Task: estimate the r²SCAN result for intermetallic KPdPb (Pnma, no. 62).
Answer: density ρ 7.33 g/cm³, cohesive energy (E_coh) 2.84 eV per atom and D(EF) 0.55 per eV per atom

Task: estimate the r²SCAN result for Rb2CaHf11N16 (rubidium calcium hafnium nitride) (C2/m, no. 12).
Answer: density ρ 8.82 g/cm³, energy relative to the most stable decomposition products 32 meV per atom and cohesive energy (E_coh) 6.72 eV per atom

Q: What does r²SCAN+rVV10 give for B1 potassium bromide?
A: The density ρ is 2.83 g/cm³ and the cohesive energy (E_coh) is 3.18 eV per atom.
Experimentally, it has a density of 2.756 g/cm³ (single crystal) and a cohesive energy of 3.05 eV per atom.

Task: estimate the r²SCAN result for ordered Ba0.5Ca0.5O (R-3m, no. 166).
Answer: density ρ 5.03 g/cm³, energy relative to the most stable decomposition products 100 meV per atom and cohesive energy (E_coh) 5.34 eV per atom

Q: What does r²SCAN give for LaTaC2 (lanthanum tantalum carbide) (R-3m, no. 166)?
A: The density ρ is 9.78 g/cm³, the energy relative to the most stable decomposition products is 193 meV per atom, the cohesive energy (E_coh) is 7.08 eV per atom and the D(EF) is 0.25 per eV per atom.

Task: estimate the r²SCAN result for Sr2Ta2O7 (strontium pyrotantalate) (Cmcm, no. 63).
Answer: density ρ 6.99 g/cm³, energy relative to the most stable decomposition products -11 meV per atom and cohesive energy (E_coh) 6.91 eV per atom

Task: estimate the r²SCAN+rVV10 result for InAcI (indium actinium iodide) (R-3m, no. 166).
Answer: density ρ 6.63 g/cm³ and cohesive energy (E_coh) 3.85 eV per atom

Task: estimate the r²SCAN result for MgPt2TiO4 (magnesium platinum titanium oxide) (C2/m, no. 12).
Answer: density ρ 9.52 g/cm³, energy relative to the most stable decomposition products 99 meV per atom, cohesive energy (E_coh) 5.69 eV per atom and D(EF) 0.12 per eV per atom

Task: estimate the r²SCAN result for BaCuSb (barium copper antimonide) (P4/nmm, no. 129).
Answer: density ρ 6.23 g/cm³, energy relative to the most stable decomposition products 107 meV per atom, cohesive energy (E_coh) 3.56 eV per atom and D(EF) 0.12 per eV per atom

Q: What does optB86b-vdW give for BiSn7F32 (bismuth tin fluoride) (P4/mmm, no. 123)?
A: The density ρ is 5.00 g/cm³, the energy relative to the most stable decomposition products is 28 meV per atom and the D(EF) is 0.26 per eV per atom.

Task: estimate the r²SCAN result for EuNiIn2 (Cmcm).
Answer: density ρ 8.27 g/cm³, energy relative to the most stable decomposition products 30 meV per atom, cohesive energy (E_coh) 3.36 eV per atom and D(EF) 0.71 per eV per atom

Q: What does r²SCAN give for CuGaCl4 (copper gallium chloride) (P-42c, no. 112)?
A: The density ρ is 1.47 g/cm³, the energy relative to the most stable decomposition products is 39 meV per atom and the cohesive energy (E_coh) is 3.06 eV per atom.

Task: estimate the r²SCAN result for ThOsIrSiP (P4/nmm, no. 129).
Answer: density ρ 13.03 g/cm³, cohesive energy (E_coh) 6.83 eV per atom and D(EF) 0.463 per eV per atom

Task: estimate the r²SCAN result for B2 cobalt aluminide.
Answer: density ρ 6.27 g/cm³, energy relative to the most stable decomposition products -99 meV per atom, cohesive energy (E_coh) 4.70 eV per atom and D(EF) 0.18 per eV per atom
Measurements on it find a density of 6.14 g/cm³ (B2, from lattice parameters).

Task: estimate the r²SCAN result for intermetallic MgNiCu (Imma, no. 74).
Answer: density ρ 6.06 g/cm³, energy relative to the most stable decomposition products 14 meV per atom, cohesive energy (E_coh) 3.55 eV per atom and D(EF) 0.53 per eV per atom

Task: estimate the r²SCAN result for intermetallic Ba2PtAg (P2_1/m, no. 11).
Answer: density ρ 7.39 g/cm³, energy relative to the most stable decomposition products 23 meV per atom, cohesive energy (E_coh) 3.74 eV per atom and D(EF) 0.56 per eV per atom

Task: estimate the r²SCAN result for RbLi3ZnO3 (rubidium lithium zinc oxide) (Cmme, no. 67).
Answer: density ρ 3.85 g/cm³, energy relative to the most stable decomposition products 37 meV per atom and cohesive energy (E_coh) 3.69 eV per atom

Q: What does r²SCAN+rVV10 give for intermetallic LuRu (Pm-3m, no. 221)?
A: The density ρ is 12.79 g/cm³, the cohesive energy (E_coh) is 6.09 eV per atom and the D(EF) is 0.78 per eV per atom.

Task: estimate the r²SCAN+rVV10 result for ordered Mg0.25Cd0.75Te (P-43m, no. 215).
Answer: density ρ 5.28 g/cm³, energy relative to the most stable decomposition products 86 meV per atom and cohesive energy (E_coh) 2.54 eV per atom

Task: estimate the r²SCAN result for Y2Pd6H (Fm-3m).
Answer: density ρ 9.77 g/cm³, cohesive energy (E_coh) 4.73 eV per atom and D(EF) 0.157 per eV per atom

Task: estimate the r²SCAN result for MgHgGeS4 (I-4).
Answer: density ρ 4.31 g/cm³, energy relative to the most stable decomposition products 46 meV per atom and cohesive energy (E_coh) 3.25 eV per atom

Task: estimate the r²SCAN result for Th2Ni2B3C2 (Cmcm, no. 63).
Answer: density ρ 9.43 g/cm³, energy relative to the most stable decomposition products 29 meV per atom, cohesive energy (E_coh) 6.63 eV per atom and D(EF) 0.34 per eV per atom

Q: What does r²SCAN+rVV10 give for Si2Se3F2 (Pmn2_1, no. 31)?
A: The density ρ is 3.14 g/cm³, the energy relative to the most stable decomposition products is 92 meV per atom and the cohesive energy (E_coh) is 4.23 eV per atom.

Task: estimate the r²SCAN+rVV10 result for BaSbO2I (P4/nmm, no. 129).
Answer: density ρ 5.88 g/cm³ and cohesive energy (E_coh) 4.32 eV per atom

Q: What does r²SCAN give for CsRh2P2 (cesium rhodium phosphide) (I4/mmm, no. 139)?
A: The density ρ is 5.96 g/cm³, the cohesive energy (E_coh) is 4.54 eV per atom and the D(EF) is 0.27 per eV per atom.

Task: estimate the r²SCAN+rVV10 result for NbO2Br (niobium dioxide bromide) (Ama2, no. 40).
Answer: density ρ 4.91 g/cm³, energy relative to the most stable decomposition products -11 meV per atom and cohesive energy (E_coh) 5.86 eV per atom

Task: estimate the PBE result for NaBaBO3 (C2/m, no. 12).
Answer: density ρ 4.35 g/cm³ and cohesive energy (E_coh) 5.61 eV per atom

Q: What does r²SCAN give for PaCF (R-3m, no. 166)?
A: The density ρ is 9.84 g/cm³, the energy relative to the most stable decomposition products is -5 meV per atom and the cohesive energy (E_coh) is 6.94 eV per atom.

Q: What does r²SCAN give for Ir6Sn4GeB2 (Amm2, no. 38)?
A: The density ρ is 13.70 g/cm³, the energy relative to the most stable decomposition products is 19 meV per atom, the cohesive energy (E_coh) is 5.83 eV per atom and the D(EF) is 0.19 per eV per atom.

Q: What does r²SCAN give for AcGaGe (actinium gallium germanide) (P3m1, no. 156)?
A: The density ρ is 7.91 g/cm³, the cohesive energy (E_coh) is 4.20 eV per atom and the D(EF) is 0.169 per eV per atom.

Q: What does r²SCAN give for LaNi2AsN (Cmcm, no. 63)?
A: The density ρ is 7.87 g/cm³, the energy relative to the most stable decomposition products is -15 meV per atom, the cohesive energy (E_coh) is 5.01 eV per atom and the D(EF) is 0.70 per eV per atom.

Task: estimate the r²SCAN result for Ru4AlSi3 (I4/mmm).
Answer: density ρ 8.59 g/cm³, energy relative to the most stable decomposition products -3 meV per atom, cohesive energy (E_coh) 6.08 eV per atom and D(EF) 0.17 per eV per atom